{"compound": "gaseous SnMe3Br", "method": "PBE0-D3(BJ)", "electric dipole moment [D]": 3.34, "highest occupied molecular orbital (HOMO) energy [eV]": -7.60, "calculated HOMO–LUMO gap [eV]": 7.02, "vibrational zero-point energy [kJ/mol]": 285.8, "absolute entropy at 298 K (standard state) [J/(mol K)]": 415, "harmonic frequency of the mode with the highest IR intensity [cm-1]": 792}